Simulation summary

A P atom occupying an O lattice site (P_O) (next to 2 Sn) in Ruddlesden-Popper Ba2SnO4 (I4/mmm) (site fraction 1/20) was studied in PBEsol, where its net magnetic moment of the simulation cell (spin only) equals 1 Bohr magnetons and its largest atomic spin magnetic moment equals 0.403 Bohr magnetons.
Within r2SCAN, a neutral As interstitial in In2AlPAs2 (P1) (24-atom cell) (remark: doubtful) is found to have a net magnetic moment of the simulation cell (spin only) of 0.333 Bohr magnetons and a largest atomic spin magnetic moment of 0.048 Bohr magnetons.
A Cr atom occupying a Pt lattice site (Cr_Pt) (next to 5 Se and 1 Te) in Pt2Se3Te (C2/m) (site fraction 1/12) was studied in HSE06, where its net magnetic moment of the simulation cell (spin only) equals 2.834 Bohr magnetons and its largest atomic spin magnetic moment equals 3.135 Bohr magnetons.
An Au atom occupying a Sn lattice site (Au_Sn) in alpha-PbO2-type SnO2 (Pbcn) (site fraction 1/8) was studied in vdW-DF-cx, where its net magnetic moment of the simulation cell (spin only) equals 0.993 Bohr magnetons and its largest atomic spin magnetic moment equals 0.364 Bohr magnetons.
Within PBEsol, Sb substituting for Mo (site 2 of 2) in β-MgMoO4 (C2/m) (1 in 4) is found to have a net magnetic moment of the simulation cell (spin only) of 1 Bohr magnetons and a largest atomic spin magnetic moment of 0.237 Bohr magnetons.
Within SOGGA, a Nb atom occupying a Si lattice site (Nb_Si) in wurtzite-derived BeSiN2 (site fraction 1/8) is found to have a net magnetic moment of the simulation cell (spin only) of 0.999 Bohr magnetons and a largest atomic spin magnetic moment of 0.638 Bohr magnetons.
A substitutional K impurity at the Rb site in RbMgCrF<sub>6</sub> (P312, trigonal) (K doping level: 16.7%) was studied in PBEsol, where its net magnetic moment of the simulation cell (spin only) equals 18 Bohr magnetons and its largest atomic spin magnetic moment equals 2.505 Bohr magnetons.
A Ti atom occupying a Hg lattice site (Ti_Hg) in wurtz-stannite Cu2HgSiS4 (site fraction 1/4) was studied in r2SCAN, where its net magnetic moment of the simulation cell (spin only) equals 1.997 Bohr magnetons and its largest atomic spin magnetic moment equals 1.505 Bohr magnetons.
Within r2SCAN0, Pb substituting for Ir in Sr4IrO6 (R-3c) (1 in 4) is found to have a net magnetic moment of the simulation cell (spin only) of 3 Bohr magnetons.
Within r2SCAN, Te substituting for I (5-fold site) in Li2MgI4 (Cmmm) (1 in 16) is found to have a net magnetic moment of the simulation cell (spin only) of 1 Bohr magnetons and a largest atomic spin magnetic moment of 0.489 Bohr magnetons.
A vanadium atom occupying a Zr lattice site in polar orthorhombic ZrO2 (site fraction 1/16) was studied in r2SCAN+D3(BJ)-ATM, where its net magnetic moment of the simulation cell (spin only) equals 1 Bohr magnetons and its largest atomic spin magnetic moment equals 0.812 Bohr magnetons.
A neutral Ni vacancy in Co2NiCuAl4 (P4/mmm) (32-atom cell) was studied in PBEsol (remark: doubtful), where its net magnetic moment of the simulation cell (spin only) equals 0.690 Bohr magnetons.
A neutral K vacancy (V_K) (7-fold site) in K2CuBr3 (Pnma) (supercell of 48 atoms) was studied in optB88-vdW, where its net magnetic moment of the simulation cell (spin only) equals 0.972 Bohr magnetons and its largest atomic spin magnetic moment equals 0.102 Bohr magnetons.
A Sb atom occupying a Se lattice site (Sb_Se) in Sr5Se4Te (I4/m) (site fraction 1/16) was studied in PBEsol, where its net magnetic moment of the simulation cell (spin only) equals 1 Bohr magnetons and its largest atomic spin magnetic moment equals 0.435 Bohr magnetons.
Within r2SCAN+rVV10, a neutral Si vacancy (V_Si) (site 2 of 2) in LuSi2NbO8 (I-4) (supercell of 48 atoms) is found to have a net magnetic moment of the simulation cell (spin only) of 4 Bohr magnetons and a largest atomic spin magnetic moment of 0.746 Bohr magnetons.
Within LDA+U, a vanadium atom occupying a Te lattice site in Na2SiTeO6 (R3) (site fraction 1/4) is found to have a net magnetic moment of the simulation cell (spin only) of 0.999 Bohr magnetons and a largest atomic spin magnetic moment of 0.134 Bohr magnetons.
A neutral Na vacancy (V_Na) in RbNaMg2P2 (P4mm) (supercell of 24 atoms) was studied in r2SCAN+D3(BJ)-ATM (remark: doubtful: the moment doesn't fit the electron count, so bands are partly filled on this k-mesh), where its net magnetic moment of the simulation cell (spin only) equals 0.823 Bohr magnetons and its largest atomic spin magnetic moment equals 0.102 Bohr magnetons.
Within WC, a neutral native Ga interstitial (Ga_i) in Ga3NP2 (I-4m2) (supercell of 30 atoms) (remark: doubtful: the moment doesn't fit the electron count, so bands are partly filled on this k-mesh) is found to have a net magnetic moment of the simulation cell (spin only) of 0.705 Bohr magnetons and a largest atomic spin magnetic moment of 0.132 Bohr magnetons.
Within PBEsol, a Cu atom occupying a W lattice site (Cu_W) in WO3 (Pm-3m) (12.5% Cu substitution) (remark: doubtful: the moment doesn't fit the electron count, so bands are partly filled on this k-mesh) is found to have a net magnetic moment of the simulation cell (spin only) of 1.815 Bohr magnetons and a largest atomic spin magnetic moment of 0.124 Bohr magnetons.
Within r2SCAN+rVV10, a Ni atom occupying a Si lattice site (Ni_Si) (site 2 of 2) in α-SrSiO3 (C2/c) (site fraction 1/6) is found to have a net magnetic moment of the simulation cell (spin only) of 4 Bohr magnetons and a largest atomic spin magnetic moment of 2.033 Bohr magnetons.
A Si atom occupying an Al lattice site (Si_Al) (site 1 of 4) in NiCu5Al4 (P3m1) (25% Si substitution) was studied in PBEsol (remark: doubtful), where its net magnetic moment of the simulation cell (spin only) equals 0.231 Bohr magnetons and its largest atomic spin magnetic moment equals 0.219 Bohr magnetons.
Within r2SCAN, a Cs atom occupying a Ba lattice site (Cs_Ba) in Ba2LaTaO6 (R-3) (7.14% Cs substitution) is found to have a net magnetic moment of the simulation cell (spin only) of 0.999 Bohr magnetons and a largest atomic spin magnetic moment of 0.039 Bohr magnetons.
A neutral O interstitial in RaMn2O3 (C2/m) (36-atom cell) was studied in vdW-DF2, where its net magnetic moment of the simulation cell (spin only) equals 0.000 Bohr magnetons and its largest atomic spin magnetic moment equals 4.182 Bohr magnetons.
Within r2SCAN, Co substituting for Zn (site 4 of 7) in MgZn7O8 (R3m) (1 in 21) is found to have a net magnetic moment of the simulation cell (spin only) of 3 Bohr magnetons and a largest atomic spin magnetic moment of 2.500 Bohr magnetons.
Within HSE06, a neutral Zn vacancy (V_Zn) (next to 3 S and 1 Se) in Mg2Zn3S4Se (Cm) (supercell of 30 atoms) (remark: doubtful) is found to have a net magnetic moment of the simulation cell (spin only) of 1.999 Bohr magnetons.
A Pb atom occupying an In lattice site (Pb_In) (site 1 of 4) in In4Ga4Se7Te (Pm) (site fraction 1/8) was studied in LDA (remark: doubtful), where its net magnetic moment of the simulation cell (spin only) equals 0.174 Bohr magnetons and its largest atomic spin magnetic moment equals 0.037 Bohr magnetons.
A Cd atom occupying a Ga lattice site (Cd_Ga) in GeGa2O4 (Ama2) (site fraction 1/12) was studied in r2SCAN, where its net magnetic moment of the simulation cell (spin only) equals 1 Bohr magnetons and its largest atomic spin magnetic moment equals 0.181 Bohr magnetons.
A neutral H interstitial in tetragonal SrTiO3 (I4/mcm) (40-atom cell) was studied in r2SCAN (remark: doubtful), where its net magnetic moment of the simulation cell (spin only) equals 0.487 Bohr magnetons and its largest atomic spin magnetic moment equals 0.067 Bohr magnetons.
Within r2SCAN, neutral K on the In site (K_In) in K2NaInAs2 (C2/c) (supercell of 24 atoms) (remark: doubtful: the moment doesn't fit the electron count, so bands are partly filled on this k-mesh) is found to have a net magnetic moment of the simulation cell (spin only) of 1.69 Bohr magnetons and a largest atomic spin magnetic moment of 0.273 Bohr magnetons.
Mg substituting for Na (site 1 of 2) in KNa2SbCl6 (R3) (1 in 8) was studied in PBEsol, where its net magnetic moment of the simulation cell (spin only) equals 1 Bohr magnetons and its largest atomic spin magnetic moment equals 0.126 Bohr magnetons.
Within r2SCAN, a P atom occupying a S lattice site (P_S) (8-fold site) in Rb6HgS4 (P6_3mc) (site fraction 1/16) is found to have a net magnetic moment of the simulation cell (spin only) of 1 Bohr magnetons and a largest atomic spin magnetic moment of 0.497 Bohr magnetons.
A Ta atom occupying a Ti lattice site (Ta_Ti) in CaTiGeO5 (C2/c) (site fraction 1/4) was studied in PBEsol, where its net magnetic moment of the simulation cell (spin only) equals 0.944 Bohr magnetons and its largest atomic spin magnetic moment equals 0.269 Bohr magnetons.